Calculated properties

Within DFT-PBE, B-phase VO₂ is found to have a density of states within about 0.4 eV of the Fermi level of 0.384 states/eV per atom, a spin polarisation near the Fermi level of 95.09 % and a largest spin moment on one atom of 1.264 μB.
Sr₂ZrTiO₆ (space group Fm3̄m) was studied in rigid-ion Morse (force field), where its volume equals 13.1 Å³/atom.
Within optB88-vdW, Li₃Sb (space group Fm3̄m) is found to have a computed band gap of 0.85 eV. As measured, it has a band gap of 1.25 eV (β).
TiNbGa₂ (space group Pmmm) ((001)-plane biaxial strain: -2.25%) was studied in SevenNet-l3i5 (machine-learned potential), where its energy relative to the unstrained cell equals 7.619 meV/atom and its mean in-plane stress, positive in tension equals -3.369 GPa.
Within DFT-PBEsol, BaBrI (space group F4̄3m) (external pressure of 4 GPa) is found to have a volume of 36.7 Å³/atom.
GeSiN2O (space group P21) (+2.4% biaxial strain in the (001) plane) was studied in HSE06@PBE, where its computed smallest direct gap equals 5.015 eV.
Within DFT-PBE, KLuS₂ (space group R3̄m) is found to have a static dielectric constant of 12.5.
WMoRu6 (space group P-6m2) (on the lattice of WMoCo6) was studied in AM05, where its density of states within about 0.2 eV of the Fermi level equals 0.770 states/eV per atom.
Within DFT-PBEsol, In₇N₅As₂ (space group R3m) is found to have a formation energy of 0.09 eV/atom.
Within DFT-PBEsol, Sn₃SSeTe (space group I4mm) (+2% (100) biaxial strain, out-of-plane dimension fixed) (remark: doubtful: the gap is so narrow that the bands may be crossed or inverted) is found to have a computed smallest direct gap of 0.295 eV.
10H-ZnS (space group P6₃mc) (initially P63mc) was studied in DFT-r2SCAN, where its computed band gap equals 2.73 eV. When ZnS (β, zincblende, F-43m) is measured, the band gap is 3.84 eV.
Ga₄TeSeS₂ (space group P3m1) ((0001)-plane biaxial strain: +1.5%) was studied in rVV10, where its lowest optical phonon at the zone centre (negative if imaginary) equals 21.19 cm⁻¹.
LaTaO₄ (space group Cmc2₁) (+3% (001) biaxial strain, out-of-plane dimension fixed) was studied in DFT-PBE, where its mean distance to the nearest neighbour equals 2.060 Å, its shortest distance from O to its first shell of neighbours equals 1.920 Å and its longest distance from O to its first shell of neighbours equals 2.093 Å.
Within DFT-PBE, In₅P₂As₂Sb (space group Imm2) ((001)-plane biaxial strain: -1.5%) is found to have an energy relative to the unstrained cell of 3.048 meV/atom and a mean in-plane stress, positive in tension of -1.110 GPa.
Within PET-OMat-S (machine-learned potential), CoPtPd₂Ni₄ (space group P4mm) (remark: without LO-TO splitting) is found to have a highest zone-center phonon frequency of 256 cm-1.
Mo₄S₆SeTe (space group Pm) (external pressure of 4 GPa) was studied in GFN1-xTB (tight binding) (remark: doubtful), where its mean electron effective mass equals 1.04 m_e.